Simulation summary

TASK on r2SCAN geometries gives S-doped AlAs (F-43m, 6.8×10²⁰ cm⁻³, 3.12% of As sites substituted) (periodic dopants in the neutral charge state, lattice vectors of the r2SCAN-relaxed undoped host, spin-orbit effects omitted) (remark: not checked against measurements) a dopant-induced shift of the lowest CBM sublevel of -0.128 eV, a spectral weight (split conduction band edge, lowest level) of 32 %, a shift with doping of the next-to-lowest level of the split conduction band minimum (CBM) of -0.064 eV and a spectral weight carried by the second-lowest level arising from the conduction-band-edge splitting of 66 %.
TASK on r2SCAN geometries gives GaSb (F-43m) with Te on 3.12% of the Sb sites (5.5×10²⁰ cm⁻³) (periodic array of neutral dopants, at the undoped r2SCAN+rVV10 lattice, no spin-orbit coupling) (remark: not checked against measurements) a dopant-induced shift of the lowest CBM sublevel of -0.099 eV, a spectral weight (split conduction band edge, lowest level) of 86 %, a shift with doping of the next-to-lowest level of the split conduction band minimum (CBM) of 0.106 eV and a spectral weight carried by the second-lowest level arising from the conduction-band-edge splitting of 13 %.
HSE06 on r2SCAN geometries predicts that S-doped 4H-SiC (P6₃mc, 1.56% of Si sites substituted, 7.6×10²⁰ cm⁻³) (neutral periodic dopants at a hexagonal site (4 C neighbours), undoped r2SCAN lattice, m site symmetry, no spin-orbit) (remark: not checked against measurements; another form is close in energy, and other methods may prefer it) has a dopant-induced shift of the lowest CBM sublevel of -0.084 eV, a spectral weight (split conduction band edge, lowest level) of 23 %, a shift with doping of the next-to-lowest level of the split conduction band minimum (CBM) of -0.029 eV, a spectral weight carried by the second-lowest level arising from the conduction-band-edge splitting of 30 %, a doping-induced shift of the third-lowest sublevel of the split conduction band edge of 0.048 eV and a percentage spectral weight of the third-lowest split CBM level of 26 %.
HSE06 on r2SCAN geometries gives ZnO (hexagonal, P63mc) with 6.25% Pb occupancy on the Zn site (2.6×10²¹ cm⁻³) (periodic dopants in the neutral charge state, lattice vectors of the r2SCAN-relaxed undoped host, spin-orbit effects omitted) (remark: not checked against measurements; the conduction band edge is ill-defined) a dopant-induced shift of the lowest CBM sublevel of -2.128 eV, a spectral weight (split conduction band edge, lowest level) of 38 %, a shift with doping of the next-to-lowest level of the split conduction band minimum (CBM) of 0.895 eV and a spectral weight carried by the second-lowest level arising from the conduction-band-edge splitting of 54 %.